Simulation summary

monoclinic ZrO₂ in P2₁/c, Os replacing Zr (Os_{Zr}), charge -2, atom: Zr with 7 O at 2.03 to 2.45 Å and 1 Os at 2.79 Å, 2.8 Å from the defect by r²SCAN -> ground-state partial charge on zirconium from Bader analysis 2.54 e, Zr Bader charge variation ΔQ with respect to the perfect lattice -0.12 e